Simulation summary

MgCd3Te4(11-20) surface (space group No. 160), film thickness 6.9 Å | DFT-PBEsol | IP 5.36 eV
fluorite cadmium fluoride(111) surface, film thickness 6.2 Å | HSE06@PBE | IP 9.89 eV; vs experimental value: CdF2 (Fm-3m): ionisation energy = 11.7 eV (photoemission threshold, Ar-sputtered and annealed surface, UPS)
W3S4Se2 (space group Cm), sheet, 2 layers | optB88-vdW (remark: doubtful) | IP 4.66 eV
WSeTe, 2D slab | DFT-r2SCAN (remark: doubtful) | IP 5.50 eV
HfGeO4 (space group Cmmm), (100) surface, 6.6 Å film | HSE06@PBE | IP 9.36 eV
Bi2Te2Se (space group R-3m), sheet, 1 layer | DFT (LDA) | IP 5.42 eV
yttrium oxide (Y2O3) (space group No. 167), (0001) slab, film thickness 10.1 Å | DFT-HSE06 | IP 4.50 eV
chalcopyrite-type LiPN2(110) surface, film thickness 8.1 Å | PBE+D3(BJ) | IP 6.05 eV